Simulation summary

formula	case	theory	bond length of the newly formed Cl–Zr bond in the product state [angstrom]
β-ZrF4(-111)	ligand transfer F* + SnCl4 → Cl* + SnFCl3, which hands Cl to a top Zr atom (originally bonded to 6 F), 1.80 nm² cell	r2SCAN+rVV10	2.33